DFT results

compound & space group & system & functional & remark & result \\
\hline
non-crystalline Si$_3$N$_4$ with 4.3 surface NH$_2$ and 4.3 surface NH per square nanometer & - & FC6H4NH2 adsorbed, 1.16 nm² surface unit cell, gas-phase pressure of 10 Pa & transition-state theory on rev-vdW-DF2//r²SCAN+rVV10 & not checked against measurements; one patch of a glass that a learned potential made; the reference surface relaxed to a lower form; the slab has a lower form & log10 of the equilibrium fractional coverage by the intact molecule, ignoring reactions (250 °C) -6.2 \\
C at the asymmetric 61.9° grain boundary (1 -5 5)/(-7 -1 1) (Σ17) in bcc Mo & - & lowest arrangement found, 2.82 solute atoms per nm² & PBEsol + Landauer transport & the same calculation in r2SCAN missed its lab check on pure metals' clean boundaries & specific resistance added to the clean boundary's 0.154 fΩ m²; specific resistance 1.05 fΩ m²; mean electron reflection probability (incident from the (1 -5 5) grain) 55.6 %; mean electron reflection probability (incident from the (-7 -1 1) grain) 57.8 %; Landauer conductance per area 0.5386 ×10¹⁵ S/m² \\
Hf$_{0.5}$Zr$_{0.5}$O$_2$ with the monoclinic P21/c structure and dual cation substitution by La (12.5%) and Ta (12.5%) & - & no applied stress, one SQS realization with cell contents Hf$_{12}$Zr$_{12}$La$_4$Ta$_4$O$_{64}$ & DFT-LDA & not checked against measurements; the polar phase is strongly distorted & energy relative to the polar Pca21 phase -2.1 meV per formula unit \\
reaction Al(CH3CH(CH2)CH3)2(CH2CHCH2)* → Al(CH3CH(CH2)CH3)(CH2CHCH2)* + CH3CH(CH2)CH3* on Al/Ni-terminated NiAl(110) & - & - & harmonic transition-state theory on RPBE//rev-vdW-DF2 & the barrier may be far too high, as the path may not begin at the reactant's lowest pose; the reactant is unbound in this method, so this means little & log10 of the forward rate constant in s⁻¹ (200 °C) 7.4; log10 of the forward rate constant in s⁻¹ (300 °C) 8.3; log10 of the forward rate constant in s⁻¹ (400 °C) 8.9 \\
atomic Br adsorbed on fluorinated α-Al2O3(0001), with 15.3 bridging F per nm² & - & adsorbate density 0.73 nm^-2 & RPBE-D3//r²SCAN+rVV10 & not checked against measurements & adsorption energy (negative if bound) -0.15 eV; adsorption energy (against half a free Br2 molecule) 0.97 eV \\
fcc Cu(111) / D022 Al3V(112) junction & - & bottom-up sequence, lattice matching 19:4 (surface cells), largest strain 2%, in-plane rotation of close-packed rows 23° per successive crystal & RPBE & the same calculation in r2SCAN missed its lab check; an idealized interface & work of adhesion (between the lower Cu and the upper Al3V) 2.10 J/m² \\
conversion of adsorbed BH$_3$ and adsorbed chlorine into adsorbed BH$_2$ and adsorbed HCl on Co(0001) & - & - & optB88-vdW//rev-vdW-DF2 & not checked against measurements & reaction energy (each species adsorbed separately) 1.84 eV \\
gas-phase reaction Sr(EtCp)2 → Sr(EtCp) + EtCp & - & - & PBE0-D3(BJ) & not checked against measurements & bond dissociation enthalpy at 298 K 356.4 kJ/mol; reaction entropy at 298 K and 1 bar 189 J/(mol K) \\
acetic acid-induced Si–O scission in Si(OH)F$_2$-OSiH$_3$ (a cluster mimicking SiO$_2$) in aqueous medium & - & associative pathway, 3 additional explicit waters, etchant concentration 1 mol/L & r²SCAN-D4/SMD//B3LYP-D4 & this method missed its lab check & Gibbs energy barrier at 25 °C (largest rise from the reactants or any minimum reached first) 71.4 kJ/mol; log10 of the Eyring rate per bond in s⁻¹ (25 °C, 1 mol/L of etchant) 0.3 \\
bare TiN(100) & - & RuO4 adsorbed on a full inhibitor layer of HCOOH (bound by HCOOH → CHO2* + ½ H2; 5.6 per nm²), less one molecule per cell,, 1.78 nm² cell, gas at 10 Pa & transition-state theory on r²SCAN+rVV10 & not checked against measurements; with estimated vibrations & log10 of the equilibrium fractional coverage by the intact molecule, ignoring reactions (250 °C) 0.0 \\
cubic rocksalt (B1) AlN with magnesium and tantalum substituting 33.3% and 16.7% of the cations, respectively & - & no applied stress, one SQS realization with cell contents Al$_{24}$Mg$_{16}$Ta$_8$N$_{48}$ & HSE06 on r²SCAN+rVV10 geometries & not checked against measurements & highest filled level relative to the wurtzite phase's (aligned at the anions) -0.18 eV; lowest empty level relative to the wurtzite phase's (aligned at the anions) -0.72 eV \\
aqueous conversion of [Al(C3H3O4)(H2O)4]²⁺ (octahedral, singlet, ligand bound by 2 carboxyl O, protonated at carboxyl O) to [Al(C3H3O4)(H2O)5]²⁺ (octahedral, singlet, ligand bound by 1 carboxyl O, protonated at carboxyl O) & - & balanced by liquid water; ligand, in any protonation state: malonate & LC-ωPBE-D3(BJ)/SMD//B3LYP-D4 with no outer waters & not checked against measurements & standard Gibbs energy change at 25 °C -0.2 kJ/mol \\
the second intermediate in the aqueous cleavage of the Si-N bond of SiF3-NHSi(OH)3 (a cluster model of silicon nitride) by OH⁻ & - & 3 further explicit waters, etchant at 1 mol/L, associative path; at this point: adduct & B3LYP-D4/C-PCM & - & Si-N distance (bond to the leaving group) 1.786 Å \\
clean Cu(111) surface & - & (cyclopentadienyl)tris(dimethylamido)hafnium adsorbed on a full inhibitor layer of 1-hexyne (bound by BuCCH → C6H9* + ½ H2; 6.1 per nm²), A = 1.48 nm² per cell & optB88-vdW//r²SCAN+rVV10 & not checked against measurements & molecular adsorption energy (negative if bound) -0.66 eV \\
a free-standing (101) film of 2 cation layers cut from tetragonal (P42/nmc) HfO2 & - & indexed on a 3.6 × 3.6 × 5.2 Å cell, bare & one-shot HSE06 on r²SCAN+rVV10 orbitals and geometries & not checked against measurements & surface energy (mean of both faces) 1.14 J/m²; energy relative to the bulk monoclinic (P21/c) phase 950.9 meV per cation; energy of the crystal that it was cut from relative to the bulk monoclinic (P21/c) phase 155.5 meV per cation \\
wurtzite polymorph of GaN with 4.17 vacancies per 100 cation sites charge-balanced by 4.17 vacancies per 100 N sites & - & homogeneous ferroelectric switching via the layered hexagonal (h-BN-like) state, Ga$_{46}$N$_{46}$ supercell, zero external stress & r²SCAN+rVV10 & this method missed its lab check; real films switch at far lower fields & intrinsic coercive field from the path's steepest slope (forward) 39.1 MV/cm; intrinsic coercive field from the path's steepest slope (backward) 39.3 MV/cm \\
aqueous [Cu(C2O4)(OH)(H2O)2]⁻ & - & square pyramidal, doublet, ligand bound by 2 carboxyl O; ligand, in any protonation state: oxalate & B3LYP-D4/C-PCM with no outer waters & - & O-H bond length of the most positive H 0.972 Å; zero-point energy 227.7 kJ/mol; coordination number of Cu 5 \\
the reaction Ni(Me-amd)2(g) + 2 SiH4(g) → NiSi2(s) + 2 CH3NC(CH3)NCH2(g) + 5 H2(g) & - & Me-amd: N,N'-dimethylacetamidinate & ωB97M-V with measured sublimation enthalpies and rev-vdW-DF2's formation energy of the solid & this method missed its lab check & reaction enthalpy at 298 K 0.01 eV \\
Ir & Fm-3m & Ti on Ir's site & r2SCAN meta-GGA & - & Bader charge of Ti 1.62 e; magnetic moment of Ti 0.0 μB; relaxation volume 0.4 Å³; shortest Ti-Ir distance 2.70 Å \\
amorphous oxide with a metal composition of In:Ga:Zn = 1:1:2 & - & Zn atom (neighbours O at 1.92, 1.93 and 1.97 Å; nearest metal Zn at 2.61 Å; 1.98 Å from the defect) at an O vacancy (charge +1; the missing O was bonded to 1 In, 1 Ga and 2 Zn; nearest metals Zn at 1.7 Å, Zn at 2.0 Å, In at 2.3 Å, Ga at 2.9 Å and Ga at 3.7 Å) & HSE06 on r²SCAN geometries & not checked against measurements; a learned potential made the glass; the isotropic part lacks core polarization; this form is never the stable one in HSE06 & isotropic ⁶⁷Zn hyperfine coupling 145 MHz; principal ⁶⁷Zn hyperfine value (smallest in size) 135 MHz; principal ⁶⁷Zn hyperfine value (middle in size) 137 MHz; principal ⁶⁷Zn hyperfine value (largest in size) 164 MHz \\
gaseous TiCl2I⁻ & - & triplet, anion of: dichloroiodotitanium & PBE0-D3(BJ)//ωB97X-D3(BJ) & the singlet is spin-contaminated, so the true gap is probably about twice this & electronic energy of the singlet relative to the triplet 0.32 eV \\
amorphous oxide with a metal composition of In:Ga:Zn = 2:1:1 & - & O atom (neighbours In at 2.05 Å (which has 4 O), Ga at 2.07 Å (5 O), In at 2.14 Å (5 O), In at 2.40 Å (6 O); 3.67 Å from the defect) at an O vacancy holding two H (charge 0; as two H on metals; the missing O was bonded to 4 In; nearest metals In at 1.9 Å, In at 2.4 Å, In at 2.6 Å, In at 3.5 Å and In at 3.6 Å) & r2SCAN meta-GGA & such values missed their lab check; a learned potential made the glass; includes a lasting rearrangement of the glass & quadrupole coupling C_Q of ¹⁷O -2.59 MHz; field-gradient asymmetry η 0.63 \\
carbon–vanadium neutral-atom pair in isolation & - & head-on approach along the lowest potential curve found, at the stated c.m. energy & scalar-relativistic CCSD(T) & not checked against measurements & distance of closest approach (at 1 eV) 1.223 Å; distance of closest approach (at 3 eV) 1.171 Å; distance of closest approach (at 10 eV) 1.056 Å; distance of closest approach (at 30 eV) 0.904 Å; distance of closest approach (at 100 eV) 0.706 Å; distance of closest approach (at 300 eV) 0.523 Å \\
substitutional Cu on the Zr site in freestanding 1T-ZrS$_2$ monolayer & - & - & HSE06 hybrid DFT & such values missed their lab check & transition level above valence band (+1/0) 0.96 eV; transition level below conduction band (+1/0) 1.09 eV; transition level relative to the vacuum level (+1/0) -6.15 eV; transition level above valence band (0/-1) 1.12 eV; transition level below conduction band (0/-1) 0.93 eV; transition level relative to the vacuum level (0/-1) -5.99 eV \\
SiH$_3$F adsorbed on the (111) facet of CoSi$_2$ with Si as the terminating layer & - & - & rev-vdW-DF2 & - & F-Si bond length within the adsorbate 1.61 Å; Si-H bond length within the adsorbate 1.49 Å \\
InGaZnO$_4$ (amorphous, low density, 5.53 g/cm³) & - & In atom (with a share of the trapped electrons; neighbours O at 2.22, 2.23 and 2.26 Å; H at 1.82 Å; nearest metal In at 2.84 Å; 1.82 Å from the defect) at an O vacancy holding one H (charge -1; as H on metal; the missing O was bonded to 4 In; nearest metals In at 1.9 Å, In at 2.0 Å, In at 2.5 Å, In at 2.7 Å and Ga at 3.6 Å) & r2SCAN meta-GGA & such values missed their lab check, which had only other elements; a learned potential made the glass; metals trap two of the electrons, and in HSE06 such forms are almost never as stable as charge +1; includes a lasting rearrangement of the glass & quadrupole coupling C_Q of ¹¹⁵In -336 MHz; field-gradient asymmetry η 0.34 \\
amorphous indium-zinc oxide (1:2 In:Zn) & - & Zn atom (neighbours O at 2.00, 2.02, 2.03 and 2.07 Å; H at 1.69 Å; nearest metal In at 3.03 Å; 1.69 Å from the defect) at interstitial H (charge 0; as H on metal; nearest metals Zn at 1.7 Å, Zn at 1.8 Å, Zn at 2.9 Å, In at 3.1 Å and Zn at 3.2 Å) & r2SCAN meta-GGA & a learned potential made the glass; this form is never the stable one in HSE06 & net s spin on the atom (in its PAW sphere) -0.009 electrons; net p spin on the atom (in its PAW sphere) 0.008 electrons; net d spin on the atom (in its PAW sphere) 0.084 electrons \\
an extra Na atom in amorphous Zr2Al2O7 & - & charge +1, Fermi level at mid-gap, mean over cells' lowest sites & HSE06 on r²SCAN geometries & not checked against measurements; a learned potential made the glass & solution energy (against a free Na atom) -2.47 eV \\
4H-SiC & - & defect pair of a missing C atom and a missing C atom, C_k–C_k site pair, M(q = 0) = 0 μ_B, M(q = -1) = 1 μ_B & HSE06 hybrid DFT & from an extrapolated curve; such barriers missed their lab check, and real ones can be far lower & classical capture barrier from the configuration-coordinate curves (electron capture at charge 0) 0.09 eV \\
gas-phase release of a singly charged hydrogen cation from IrH(CO)$_4$⁺ to form Ir(CO)$_4$ & - & - & ωB97M-V//ωB97X-D3(BJ) & not checked against measurements & dissociation energy at 0 K 8.58 eV \\
SnCl$_2$Br$_2$ → SnClBr$_2$ + Cl (gas phase) & - & - & B2GP-PLYP-D3(BJ)//ωB97X-D3(BJ) & not checked against measurements & bond dissociation energy at 0 K 3.43 eV \\
H interstitial in an Mo(110)-electroded amorphous Al$_2$O$_3$ stack & - & 2.7 Å into the electrode, measured from interface 1, 8.9×10¹³/cm² & r2SCAN meta-GGA & one site in one model; only its sign was checked against measurements & shift of the electron barrier (positive if the effective work function rises) 0.03 eV \\